* Nb$_5$B$_6$ (space group Cmmm), Pd at infinite dilution: r2SCAN meta-GGA heat of solution of Pd 1.53 eV, heat of solution of Pd at saturation 1.80 eV, change of volume by one atom of Pd -1.3 Å³